| compound | system | theory | remark | result |
|---|---|---|---|---|
| F-43m AlP with [Te_P] = 1.5×10²¹ cm⁻³ (6.25% of P sites) | periodic array of neutral dopants, at the undoped r2SCAN lattice, no spin-orbit coupling | TASK on r²SCAN geometries | the same calculation in HSE06 missed its lab check | theoretical doping-induced band gap change between the host-like band edges -0.092 eV |
| α-cristobalite SiO2(101) with a single-silanol density of 4.9 nm⁻² | gain peak (mostly the O-H stretch of hydrogen-bonded OH bonded to Si; the lower in wavenumber of 2 such) in the infrared difference spectrum (after less before, reacting groups only, field normal to the surface, 20 cm-1 line width) of the step Ru(chd)(CO)3 → Ru(chd)(CO)2* + CO (chd = 1,3-cyclohexadiene), 1.6 nm² cell | r²SCAN+rVV10 | not checked against measurements; the product may have lower forms | infrared intensity per cell of a single line as high as the gain peak 150 km/mol |